Relaxed structures from a DFT study of these cases:
- C on O's site with added H near the interface of amorphous Al2O3 on amorphous InGa3Zn2O8
- C on O's site near the interface of amorphous Al2O3 on amorphous InGa3Zn2O8

They can include metastable forms and reference structures, such as a clean host or a free molecule. Learned potentials proposed many of the starting structures, and made any amorphous part.

A periodic cell (Al52CGa30HIn10O157Zn20, charge +5), relaxed in r2SCAN:
271
Lattice="11 0 0 0 11 0 0 0 25.3497" pbc="T T T"
Ga 8.329 3.841 0.189
O 7.808 9.346 0.228
In 2.546 3.809 0.32
O 0.337 9.858 0.285
O 5.549 7.059 0.547
Zn 7.422 0.295 0.655
Zn 3.684 0.676 0.77
Ga 5.639 5.182 0.929
Ga 9.57 9.119 0.868
Ga 3.478 7.224 1.046
O 8.874 5.431 1.055
O 5.872 3.201 1.156
In 10.924 6.182 1.222
O 1.542 7.666 1.244
O 3.712 5.301 1.29
O 9.064 2.763 1.501
Zn 0.014 2.87 1.618
O 0.431 0.999 1.705
O 3.03 2.326 1.752
Zn 1.504 9.604 1.894
O 3.273 10.272 2.024
O 8.961 10.549 2.087
O 6.277 0.446 2.277
O 9.788 7.811 2.265
O 0.617 4.518 2.357
Zn 8.209 6.457 2.583
Ga 6.072 2.214 2.654
O 5.97 5.453 2.829
O 3.983 7.72 2.796
Ga 10.289 0.41 3.019
Zn 8.839 3.739 3.082
O 7.164 7.973 3.116
Zn 4.195 4.66 3.218
In 7.272 9.99 3.439
Ga 2.796 2.04 3.53
Ga 5.599 7.171 3.539
O 0.34 9.851 3.536
Ga 3.886 10.057 3.697
O 4.635 2.746 3.85
O 7.32 2.724 3.921
Ga 10.554 8.132 3.906
O 0.829 6.832 3.958
Ga 1.049 4.928 4.083
O 8.944 5.339 4.055
O 10.029 1.856 4.159
Zn 2.709 7.193 4.24
O 2.897 0.508 4.534
O 2.938 5.264 4.518
O 1.653 3.005 4.571
O 5.468 9.775 4.557
O 8.588 10.743 4.91
O 2.983 8.919 5.042
Ga 8.333 1.604 5.05
Zn 1.446 10.166 5.056
O 5.228 7.146 5.372
Ga 5.546 2.752 5.489
O 10.019 8.226 5.634
Zn 10.92 2.755 5.756
O 0.388 4.79 5.848
O 6.632 1.316 5.937
In 8.169 4.918 5.893
Ga 4.611 8.786 6.047
O 6.215 4.301 6.14
O 8.921 2.895 6.362
In 2.406 4.085 6.417
Zn 10.796 6.562 6.54
O 4.042 2.497 6.673
Zn 5.064 5.771 6.731
In 9.079 9.713 6.699
Zn 2.639 0.923 6.763
O 1.117 10.637 6.831
O 4.423 10.556 6.965
Ga 6.214 0.015 7.122
O 1.237 2.454 7.304
O 9.079 6.034 7.324
O 7.051 9.387 7.253
O 1.219 7.441 7.499
O 3.403 5.36 7.595
O 4.316 8.196 7.892
Ga 1.028 9.179 7.917
O 9.059 0.417 7.991
In 8.198 2.304 8.27
O 6.149 6.083 8.321
Ga 4.58 2.155 8.426
Zn 2.808 6.944 8.438
O 10.23 9.208 8.545
O 6.246 1.312 8.569
Ga 3.97 9.953 8.738
In 6.343 8.069 8.809
O 3.389 0.877 8.992
Ga 0.612 2.603 9.026
Zn 9.151 5.233 9.016
O 9.938 3.34 9.221
O 2.249 9.463 9.276
O 4.516 3.639 9.478
O 7.553 3.94 9.546
Ga 5.95 4.859 9.641
Ga 9.771 10.98 9.7
O 5.507 9.795 9.805
Ga 9.751 7.999 9.875
O 0.324 0.992 9.975
O 1.66 3.787 10
O 7.993 7.541 9.958
O 10.433 6.319 10.136
Zn 2.01 0.144 10.295
Zn 6.58 0.333 10.403
O 8.401 1.12 10.481
O 2.457 6.997 10.706
Ga 3.293 3.332 10.854
O 9.92 9.519 11.024
In 8.966 3.054 11.148
O 5.654 6.07 11.085
In 0.976 5.413 11.178
Zn 7.578 6.611 11.614
O 2.767 1.728 11.671
Ga 3.972 6.291 11.724
O 5.372 3.313 11.768
O 2.568 10.147 11.945
Ga 2.19 8.397 12.032
O 3.028 4.732 12.088
O 8.376 4.863 12.082
Zn 4.084 0.158 12.196
O 5.824 0.699 12.161
O 10.772 2.99 12.264
Ga 1.134 1.71 12.612
Ga 9.817 8.995 12.778
O 8.171 7.98 12.898
C 5.412 3.404 12.993
O 3.615 7.582 12.973
O 0.562 8.209 13.025
O 0.332 5.574 13.209
O 0.552 0.264 13.612
O 6.635 3.295 13.565
Ga 6.678 1.087 13.723
O 8.574 1.449 13.728
Al 8.009 4.499 13.726
Zn 3.598 3.687 13.807
O 1.648 2.96 13.901
Al 0.13 3.956 13.854
H 8.79 2.36 14.043
Al 0.46 6.956 14.343
Ga 7.145 8.621 14.283
O 9.458 9.799 14.345
O 6.709 10.365 14.447
O 9.444 3.847 14.508
Ga 9.946 0.559 14.778
O 7.42 5.757 14.756
Al 3.656 7.485 14.786
Al 1.689 10.505 14.891
O 4.134 5.666 15.002
O 5.635 7.67 15.045
O 3.042 9.267 14.995
O 1.982 6.73 15.153
O 5.747 1.468 15.365
O 10.112 7.345 15.437
O 2.458 0.916 15.493
Al 5.791 5.745 15.62
O 10.742 1.921 15.813
Al 1.613 2.421 15.796
O 3.254 3.414 15.776
O 0.746 4.258 15.759
Al 2.501 5.138 15.864
Al 8.562 6.592 15.98
O 0.406 9.897 16.023
O 7.937 8.321 16.051
Al 9.645 9.195 16.12
Al 6.581 0.052 16.156
Al 4.774 2.638 16.339
Al 9.973 3.583 16.34
O 8.589 10.978 16.308
O 5.861 4.072 16.471
Al 3.812 9.505 16.589
O 5.501 9.821 16.709
O 8.328 2.816 16.791
O 9.018 5.129 16.861
Al 6.112 8.146 16.916
O 4.039 7.751 16.992
O 6.705 6.364 17.106
Al 7.425 4.265 17.301
Al 8.399 1.261 17.513
O 2.576 5.355 17.592
O 2.753 10.346 17.595
Al 1.027 9.702 17.733
O 6.739 0.881 17.819
O 1.655 2.458 17.768
O 4.324 1.85 17.894
O 1.389 8.014 18.138
O 10.146 9.16 18.126
O 10.477 3.482 18.171
Al 2.859 7.034 18.162
Al 2.717 1.007 18.307
Al 1.281 4.334 18.387
O 6.753 8.404 18.543
O 0.205 5.735 18.589
O 0.815 0.202 18.657
Al 0.03 1.846 18.702
O 9.449 0.986 18.809
Al 9.551 5.05 18.918
Al 7.28 6.726 18.927
O 9.031 6.84 18.919
Al 10.785 7.439 18.948
O 7.599 4.727 18.997
Al 5.637 1.544 19.056
Al 9.576 10.315 19.457
O 4.614 9.213 19.697
O 3.5 6.727 19.765
Al 6.354 9.653 19.789
O 2.98 0.704 20.04
O 6.231 2.816 20.135
O 1.99 4.163 20.054
O 6.01 6.322 20.097
O 8.071 9.987 20.218
O 5.918 0.383 20.333
O 0.532 1.899 20.376
Al 1.145 0.134 20.544
Al 6.234 4.588 20.53
O 9.836 4.694 20.638
O 1.954 9.492 20.573
O 0.14 7.4 20.696
Al 4.892 7.669 20.672
Al 3.026 5.406 20.807
Al 3.599 10.15 20.801
O 10.517 10.376 20.893
Al 1.449 2.99 21.3
O 4.46 4.473 21.314
O 6.358 8.634 21.379
Al 6.75 1.597 21.529
Al 0.096 5.744 21.537
Al 1.681 8.033 21.568
O 1.872 6.19 21.89
O 3.617 8.246 21.899
Al 7.76 9.552 21.927
O 8.404 2.293 21.953
O 7.293 4.819 21.996
Al 8.949 4.128 22.076
O 1.185 0.293 22.361
O 2.772 2.438 22.355
O 0.505 3.984 22.363
O 4.03 10.871 22.473
Al 4.265 3.318 22.636
O 7.071 0.051 22.699
Al 10.745 10.155 22.658
O 5.723 2.35 22.805
O 9.199 9.025 22.795
O 9.874 5.897 22.856
Al 2.64 0.791 23.09
O 5.1 6.407 23.123
O 0.87 8.721 23.084
Al 6.652 5.751 23.361
Al 4.258 7.867 23.484
Al 5.467 10.763 23.517
Al 8.846 1.7 23.575
Al 9.349 7.406 23.559
O 10.122 0.513 23.944
O 9.379 3.536 23.906
Al 0.127 4.008 24.044
O 7.643 7.097 23.973
O 5.466 9.082 24.082
O 4.188 3.486 24.403
Al 5.811 2.554 24.714
O 6.714 4.555 24.726
O 2.977 7.906 24.687
O 2.28 0.531 24.769
O 7.598 1.906 24.832
Al 1.145 8.316 24.815
O 5.246 0.803 24.946
O 0.7 2.618 25.025
O 1 5.182 25.008
O 10.334 7.668 25.016
Al 6.646 8.152 25.024
Al 0.549 0.727 25.227

A periodic cell (Al52CGa30HIn10O157Zn20, charge +5), relaxed in r2SCAN:
271
Lattice="11 0 0 0 11 0 0 0 25.3497" pbc="T T T"
Ga 8.288 3.848 0.157
O 7.8 9.377 0.209
In 2.536 3.808 0.306
O 0.306 9.859 0.271
O 5.479 7.062 0.41
Zn 7.418 0.326 0.671
Zn 3.656 0.65 0.747
Ga 5.621 5.211 0.903
Ga 9.552 9.125 0.865
O 8.827 5.435 1.045
Ga 3.434 7.236 1.041
O 5.904 3.245 1.138
In 10.896 6.184 1.227
O 1.51 7.665 1.232
O 3.691 5.31 1.28
O 9.063 2.779 1.466
Zn 0.007 2.848 1.611
O 0.433 0.978 1.694
O 3.034 2.315 1.712
Zn 1.478 9.613 1.879
O 3.292 10.172 1.923
O 8.946 10.559 2.08
O 6.277 0.486 2.291
O 9.769 7.821 2.266
O 0.556 4.506 2.365
Ga 6.081 2.261 2.648
Zn 8.176 6.485 2.567
O 5.954 5.498 2.794
O 3.96 7.707 2.794
Ga 10.287 0.395 3.013
Zn 8.85 3.807 3.017
O 7.114 8.009 3.024
Zn 4.185 4.704 3.213
In 7.255 10.008 3.441
Ga 2.806 2.041 3.494
O 0.336 9.844 3.534
Ga 5.585 7.201 3.554
Ga 3.883 9.989 3.619
O 4.626 2.79 3.819
O 7.349 2.796 3.878
O 0.8 6.812 3.936
Ga 10.547 8.131 3.912
O 8.913 5.382 4.046
O 10.022 1.85 4.131
Ga 1.038 4.91 4.076
Zn 2.668 7.184 4.247
O 2.934 0.467 4.391
O 1.659 2.988 4.546
O 2.917 5.263 4.522
O 5.445 9.701 4.522
O 8.593 10.75 4.895
Ga 8.299 1.614 4.985
O 2.961 8.904 5.031
Zn 1.498 10.25 5.016
O 5.226 7.113 5.381
Ga 5.463 2.728 5.489
O 9.988 8.2 5.638
Zn 10.911 2.717 5.703
O 6.542 1.249 5.75
O 0.358 4.75 5.828
In 8.114 4.879 5.848
Ga 4.571 8.753 6.047
O 6.18 4.241 6.176
O 8.884 2.86 6.329
In 2.371 4.058 6.423
Zn 10.733 6.506 6.531
O 3.987 2.47 6.676
In 9.059 9.71 6.682
Zn 5.045 5.744 6.752
O 1.004 10.612 6.783
Zn 2.523 0.888 7.006
O 4.378 10.517 6.966
Ga 6.174 10.99 7
O 7.014 9.353 7.141
O 1.168 2.423 7.276
O 9.025 5.957 7.316
O 1.187 7.36 7.468
O 3.397 5.302 7.616
Ga 0.962 9.107 7.821
O 4.321 8.132 7.893
O 8.893 0.36 8.049
In 8.215 2.335 8.241
O 6.17 6.042 8.332
O 6.271 1.326 8.419
Ga 4.608 2.18 8.408
Zn 2.769 6.885 8.466
O 10.181 9.157 8.554
In 6.388 8.037 8.734
Ga 3.982 9.891 8.75
O 3.374 0.909 8.976
Ga 0.552 2.539 9.016
Zn 9.128 5.197 9.027
O 2.225 9.414 9.116
O 9.889 3.294 9.255
O 4.601 3.566 9.587
O 7.516 3.888 9.616
Ga 5.933 4.864 9.679
O 5.595 9.777 9.693
Ga 9.731 10.9 9.685
O 0.277 0.871 9.8
O 1.724 3.7 9.868
Ga 9.731 7.963 9.932
O 7.953 7.572 10.035
Zn 6.712 0.243 10.123
O 10.404 6.272 10.124
Zn 1.962 0.028 10.249
O 8.438 0.993 10.668
O 2.431 6.741 10.716
Ga 3.211 2.988 10.799
In 0.856 5.171 11.13
O 9.962 9.49 11.072
O 5.635 5.951 11.186
In 8.784 3.102 11.255
O 2.932 9.84 11.541
O 5.761 1.265 11.578
O 2.147 1.559 11.597
Zn 7.536 6.664 11.725
C 4.678 1.843 11.798
Ga 3.924 6.073 11.797
Ga 2.196 8.255 11.919
O 10.792 3.373 12.095
O 3.21 4.385 12.123
O 8.351 4.975 12.172
H 9.219 0.81 12.406
Ga 0.649 1.639 12.658
Zn 3.013 0.141 12.865
Ga 9.871 9.03 12.862
O 3.553 7.452 12.967
O 8.174 8.132 12.974
O 0.591 8.209 12.986
O 9.837 1.132 13.099
O 4.385 1.769 13.121
O 7.366 2.746 13.233
O 0.661 5.597 13.231
O 1.293 0.077 13.717
Ga 6.276 1.392 13.727
Zn 3.222 3.388 13.74
Al 8.034 4.301 13.754
Al 0.145 4.064 13.872
O 1.354 2.738 14.013
Al 0.599 6.987 14.314
Ga 7.12 8.85 14.299
O 6.657 10.647 14.272
O 9.672 9.858 14.507
O 9.553 3.997 14.565
O 7.355 5.604 14.746
Al 3.711 7.545 14.749
Ga 9.705 0.674 14.945
O 4.141 5.753 15.008
O 5.7 7.761 15.025
O 3.261 9.363 15.097
O 2.039 6.883 15.273
O 10.166 7.268 15.341
Al 1.837 10.512 15.29
O 5.586 1.641 15.458
Al 5.769 5.822 15.624
O 3.202 3.451 15.672
O 0.8 4.336 15.794
Al 8.548 6.557 15.831
O 10.645 1.931 15.933
Al 1.461 2.527 15.929
Al 2.541 5.232 15.877
O 8.044 8.364 15.996
O 2.321 0.982 16.135
Al 9.931 8.947 16.115
Al 6.521 0.287 16.163
O 8.338 0.379 16.154
O 0.591 9.668 16.192
Al 9.863 3.665 16.357
Al 4.685 2.804 16.454
O 8.13 2.979 16.637
O 5.732 4.226 16.577
Al 3.993 9.426 16.737
O 5.664 9.87 16.682
O 9.026 5.233 16.877
Al 6.303 8.2 16.935
O 6.805 6.414 17.076
O 4.254 7.723 17.134
Al 7.364 4.44 17.283
Al 8.307 1.514 17.551
O 2.749 5.371 17.627
O 2.858 10.17 17.727
O 6.655 1.053 17.86
O 4.218 1.967 17.948
O 1.533 2.666 17.862
Al 1.141 9.573 17.946
Al 2.633 0.978 18.125
O 10.088 3.352 18.178
O 1.471 7.855 18.229
O 10.214 9.054 18.162
Al 3.042 7.03 18.28
Al 1.518 4.389 18.485
O 0.864 0.258 18.551
O 0.232 5.567 18.591
O 6.893 8.445 18.571
O 9.422 0.871 18.677
Al 10.946 1.871 18.679
O 7.573 4.743 19.013
Al 9.547 4.949 18.967
Al 7.36 6.755 18.985
O 9.105 6.77 19.041
Al 10.852 7.297 18.986
Al 5.51 1.581 19.114
Al 9.545 10.254 19.412
O 4.661 9.143 19.741
Al 6.366 9.648 19.834
O 2.979 0.69 19.947
O 3.549 6.715 19.923
O 6.059 6.36 20.114
O 6.184 2.835 20.171
O 2.074 4.197 20.166
O 5.905 0.389 20.345
O 0.501 1.922 20.347
O 8.073 10.031 20.258
O 1.915 9.475 20.438
Al 1.163 0.168 20.468
Al 6.248 4.611 20.52
O 9.87 4.65 20.693
O 0.201 7.322 20.719
Al 3.584 10.126 20.754
O 10.535 10.382 20.818
Al 4.962 7.63 20.881
Al 3.069 5.428 20.983
Al 1.441 2.97 21.309
O 4.51 4.48 21.401
O 6.395 8.683 21.444
Al 6.75 1.611 21.508
Al 0.132 5.712 21.614
Al 1.692 8.052 21.563
O 8.387 2.313 21.934
O 3.55 8.408 21.926
O 7.287 4.846 21.995
O 1.903 6.223 22.027
Al 7.791 9.598 21.958
Al 8.926 4.139 22.101
O 1.204 0.283 22.286
O 2.772 2.411 22.344
O 0.561 3.989 22.405
O 4.05 10.913 22.436
Al 4.27 3.259 22.632
Al 10.758 10.171 22.598
O 7.125 0.096 22.734
O 5.718 2.296 22.822
O 5.127 6.641 22.808
O 9.231 9.034 22.779
O 9.864 5.894 22.883
Al 2.637 0.767 23.063
O 0.867 8.753 23.064
Al 6.598 5.827 23.298
Al 8.804 1.672 23.545
Al 4.22 7.99 23.491
Al 5.476 10.842 23.5
Al 9.332 7.415 23.552
O 10.127 0.524 23.893
O 9.364 3.53 23.893
O 7.608 7.146 23.942
Al 0.109 3.988 24.065
O 5.442 9.164 24.099
O 4.181 3.502 24.387
O 2.256 0.498 24.733
Al 5.796 2.57 24.72
O 6.657 4.618 24.667
O 2.944 7.909 24.679
O 7.585 1.935 24.828
Al 1.113 8.324 24.796
O 5.236 0.831 24.963
O 0.697 2.599 25.023
O 0.97 5.166 25.033
O 10.312 7.669 25.009
Al 6.625 8.204 25.006
Al 0.533 0.718 25.206

A periodic cell (Al52CGa30HIn10O157Zn20, charge +5), relaxed in r2SCAN:
271
Lattice="11 0 0 0 11 0 0 0 25.3497" pbc="T T T"
O 7.846 9.355 0.204
O 0.269 9.861 0.341
Ga 8.263 4.018 0.363
O 5.439 7.139 0.392
In 2.497 3.847 0.54
Zn 7.512 0.267 0.659
Zn 3.603 0.583 0.661
Ga 9.559 9.068 0.941
Ga 5.491 5.234 0.96
Ga 3.387 7.311 1.031
O 5.911 3.196 1.219
O 3.647 5.434 1.236
O 8.915 5.546 1.159
O 1.482 7.693 1.213
In 10.967 6.178 1.269
O 8.942 2.86 1.637
O 3.047 2.2 1.685
Zn 10.885 2.831 1.744
O 0.364 0.967 1.817
O 3.285 10.04 1.751
Zn 1.437 9.643 1.939
O 8.969 10.542 2.122
O 6.239 0.342 2.156
O 0.778 4.435 2.327
O 9.854 7.785 2.345
Ga 6.034 2.074 2.635
O 5.998 5.552 2.77
Zn 8.278 6.42 2.792
O 3.951 7.777 2.799
O 7.204 8.014 2.96
Ga 10.265 0.332 3.182
Zn 8.673 3.631 3.345
Ga 5.626 7.299 3.431
In 7.283 10.013 3.424
Ga 2.833 1.967 3.467
Ga 3.875 9.839 3.465
O 0.374 9.804 3.63
O 4.646 2.56 3.865
Zn 4.775 4.583 3.881
O 0.958 6.705 3.883
O 7.24 2.418 4.008
Ga 10.707 8.048 3.965
Ga 1.277 4.811 4.069
O 2.913 0.317 4.178
O 9.959 1.854 4.275
O 8.735 5.242 4.306
Zn 2.791 7.133 4.341
O 5.45 9.718 4.396
O 1.754 2.942 4.558
O 3.127 5.213 4.727
O 8.661 10.659 4.901
O 3.007 8.875 5.096
Zn 1.63 10.286 5.115
Ga 8.3 1.487 5.266
O 5.271 7.21 5.257
Ga 5.538 2.447 5.538
O 5.928 4.277 5.616
O 10.03 7.964 5.647
Zn 10.783 2.862 5.742
O 0.524 4.694 5.822
Ga 4.702 8.857 6.007
O 6.658 1.128 6.182
In 7.842 4.981 6.185
Zn 4.857 5.813 6.442
O 8.744 2.887 6.541
In 2.467 3.887 6.508
Zn 10.711 6.29 6.566
In 9.045 9.502 6.635
O 4.083 2.489 6.727
O 0.555 10.326 6.669
O 4.583 10.437 7.036
O 7.05 9.073 7.201
O 0.977 2.427 7.325
O 9.14 5.787 7.534
O 1.21 7.074 7.532
Ga 6.373 10.781 7.491
Zn 1.638 0.605 7.603
Ga 0.809 8.801 7.738
O 3.634 5.134 7.812
O 6.323 5.874 7.791
O 4.264 8.01 7.867
O 8.698 0.209 8.001
Ga 4.46 1.912 8.413
In 8.054 2.22 8.471
O 10.069 8.96 8.508
Zn 2.817 6.798 8.566
O 6.15 1.238 8.745
Ga 3.888 9.766 8.692
In 6.231 7.774 8.838
O 3.144 0.751 8.854
O 2.044 9.491 8.874
Ga 0.309 2.726 9.032
Ga 5.295 4.874 9.021
Zn 8.846 5.228 9.312
O 9.637 3.288 9.494
O 7.091 4.036 9.467
O 0.192 0.908 9.618
O 5.584 9.728 9.561
Ga 9.604 10.884 9.631
O 4.478 3.28 9.682
O 1.536 3.942 9.664
Ga 9.527 7.973 9.961
O 7.822 7.305 10.129
Zn 1.828 0.051 10.25
O 5.054 6.271 10.216
H 7.137 3.911 10.438
Zn 6.382 0.226 10.54
O 8.288 1.014 10.504
O 10.104 6.323 10.556
O 2.291 6.906 10.633
Ga 2.947 3.26 10.674
O 9.894 9.552 10.973
In 0.841 5.37 11.138
O 2.988 9.884 11.221
O 2.437 1.693 11.448
In 9.289 2.537 11.624
Ga 3.957 6.205 11.65
Ga 2.229 8.392 11.82
Zn 8.249 6.406 11.934
O 8.253 4.414 11.98
O 3.017 4.611 11.96
O 5.464 0.68 12.146
O 0.133 3.514 12.075
Zn 3.675 0.198 12.439
Ga 1.125 1.643 12.783
Ga 9.999 9.338 12.817
O 10.367 1.073 12.854
O 5.603 5.343 12.912
O 3.56 7.556 12.883
O 8.46 8.18 12.943
O 0.715 8.492 12.951
O 5.209 3.165 13.183
O 0.699 5.815 13.239
C 6.007 4.151 13.296
O 2.058 0.195 13.552
Ga 6.315 1.276 13.632
O 8 2.154 13.582
Al 8.027 4.063 13.748
Zn 3.407 3.934 13.761
Al 0.326 4.201 13.788
O 1.631 2.94 14.017
Al 0.787 7.231 14.241
Ga 7.306 8.895 14.211
O 7.775 5.87 14.28
O 9.689 4.112 14.39
O 6.782 10.593 14.411
O 9.683 10.116 14.472
Ga 9.5 1.07 14.595
Al 5.972 6.047 14.703
Al 3.791 7.671 14.702
O 5.744 7.841 14.719
O 4.183 5.794 14.909
O 10.385 7.583 15.234
O 3.528 9.47 15.152
Al 2.177 10.641 15.183
O 2.159 7.045 15.277
O 5.47 1.464 15.366
Al 8.866 6.717 15.432
O 10.698 2.124 15.768
O 3.282 3.617 15.779
O 0.849 4.498 15.773
Al 1.475 2.727 15.889
O 8.016 8.245 15.898
Al 2.693 5.421 15.972
Al 10.135 9.226 16.005
O 0.842 9.851 16.028
O 8.42 0.685 16.074
O 2.554 1.205 16.06
Al 6.664 0.285 16.177
Al 4.129 2.145 16.237
Al 9.977 3.888 16.173
O 7.979 3.318 16.294
O 6.426 6.009 16.47
O 9.177 5.512 16.661
Al 6.287 7.894 16.756
Al 4.174 9.489 16.821
O 5.889 9.826 16.893
O 4.333 7.742 17.009
Al 7.551 4.818 17.056
Al 8.395 1.899 17.404
O 2.836 5.544 17.718
O 2.966 10.316 17.704
O 6.761 1.315 17.776
Al 1.221 9.66 17.8
O 1.494 2.776 17.85
O 10.264 9.192 17.917
O 4.203 1.938 17.981
O 9.849 3.338 17.989
Al 2.606 1.07 18.263
O 1.576 7.971 18.252
O 6.805 7.979 18.435
O 0.881 0.319 18.456
O 9.393 0.955 18.533
Al 1.668 4.487 18.537
O 0.263 5.532 18.532
Al 3.267 7.252 18.454
Al 10.899 1.929 18.583
O 7.696 4.88 18.789
Al 5.587 1.518 19.043
Al 9.591 4.975 18.954
Al 10.983 7.296 18.953
O 9.223 6.833 19.167
Al 9.465 10.324 19.203
Al 7.487 6.643 19.323
O 4.431 8.724 19.504
Al 6.185 9.38 19.454
O 5.347 10.975 19.825
O 7.894 9.995 19.884
O 2.811 0.837 20.015
O 3.542 6.51 20.038
O 0.365 1.95 20.268
O 6.247 2.676 20.3
O 1.976 4.166 20.264
O 6.077 6.142 20.268
Al 1.074 0.173 20.423
O 1.985 9.565 20.5
Al 3.693 10.267 20.502
O 9.864 4.665 20.662
O 0.356 7.32 20.673
O 10.426 10.351 20.672
Al 6.07 4.464 20.823
Al 4.902 7.461 20.938
Al 2.975 5.34 21.142
O 6.343 8.586 21.162
Al 1.281 2.901 21.359
O 4.403 4.356 21.548
Al 0.121 5.761 21.611
Al 1.745 8.114 21.602
Al 7.672 9.631 21.642
Al 6.896 1.818 21.782
O 3.562 8.284 21.957
O 8.537 2.372 22.127
O 7.298 4.744 22.125
O 1.012 0.382 22.221
Al 9.054 4.231 22.202
O 1.832 6.159 22.172
O 3.961 10.918 22.331
O 6.888 0.103 22.37
O 2.628 2.415 22.452
O 0.307 3.893 22.455
Al 10.634 10.208 22.524
O 9.075 9.102 22.618
Al 4.142 3.192 22.833
O 9.779 5.993 22.778
O 5.151 6.572 22.842
O 5.726 2.435 22.934
Al 2.506 0.691 23.004
O 0.782 8.821 23.035
Al 6.622 5.799 23.406
Al 5.38 10.819 23.392
Al 9.287 7.515 23.51
Al 4.232 7.931 23.532
Al 8.962 1.85 23.778
O 10.104 0.526 23.978
O 7.604 7.157 23.953
O 5.491 9.149 23.977
O 9.352 3.661 24.121
Al 0.142 3.938 24.183
O 4.13 3.46 24.552
O 2.159 0.417 24.677
O 2.905 7.986 24.655
Al 5.777 2.519 24.835
O 6.654 4.674 24.825
Al 1.073 8.387 24.792
O 5.159 0.794 24.856
O 7.571 1.847 24.854
O 0.991 5.168 25.042
O 10.287 7.705 24.97
Al 6.63 8.234 25.003
O 0.632 2.558 25.153
Al 0.498 0.691 25.304
